α-cristobalite SiO2(101) with 4.9 Si-H per nm², etch step (*O)3SiH + HF(g) + NH3(g) → (*O)3SiF + H2(g) + NH3(g) (HF replacing H, with NH3 as the proton's relay), 1.63 nm² slab model | r²SCAN+rVV10 (remark: this method missed its lab check on barriers; a higher saddle may lie on the way; the saddle covers only a later part of the step; the saddle covers only part of the step) | reverse barrier from the adsorbed products: 1.40 eV
Si(100)-(2×1), with one F on each dimer atom, etch step (*Ge)SiF3 + HF(g) → *GeH + SiF4(g) (HF breaking the last Si-Ge back bond; once the site has reacted with 2 F2; Ge in place of two of the site's Si neighbours), 1.18 nm² cell | HSE06-D3(BJ)//r²SCAN+rVV10 with a ωB97M-V cluster correction (remark: r2SCAN+rVV10 missed its lab check on barriers; a barrierless path may exist; a higher saddle may lie on the way; a lower path may exist; other bonds change too; the saddle covers only a later part of the step; the saddle covers only part of the step) | reverse barrier from the adsorbed products: 2.23 eV